First-principles data

Crystal, Symmetry, System, Functional, Remark, Result
Hg2Zn3SeTe4, R3m, -, hybrid DFT (HSE06), -, length of lattice vector a 4.409 angstrom; cell parameter along the c axis 53.94 angstrom; mass density 6.509 g/cm³; average nearest-neighbor distance 2.640 angstrom; min. internuclear distance 2.461 angstrom
Zr2CoNi(100) slab, P2_1/m, d_slab = 9.8 Å, r2SCAN+rVV10, -, work function φ 3.83 eV
CaNi2In2(010) slab, C2/m, d_slab = 9.9 Å, r2SCAN+rVV10, -, surface energy γ 1.28 J m⁻²
Co2ZrSi2, I4/mmm, "Ga_Zr center, site fraction 1/5", r2SCAN+rVV10, -, ΔE_sub 4.40 eV
CrGe2F6, P-1, "two-dimensional structure, 2-layer", LDA+U, -, EA 2.82 eV
TiV2NbO8, Cmm2, -, hybrid DFT (HSE06), -, density of states within about 0.4 eV of the Fermi energy 0.001 states/eV per atom; maximum spin magnetic moment on a single atom 1.615 Bohr magnetons
WMoGeSi3(010) slab, Cmcm, d_slab = 4.0 Å, GAM, doubtful: it includes the strain energy of another functional's geometry, surface energy γ 2.90 J m⁻²
In5Ga2P2As5, Cm, "Ge_P center (next to 1 Ga and 3 In), site fraction 1/6", r2SCAN+D3(BJ)-ATM, doubtful: it includes the strain energy of another functional's geometry, ΔE_sub 1.66 eV